monoclinic CdGa4O7 [C2/c] by GGA-PBEsol → V/N 13 Å3/atom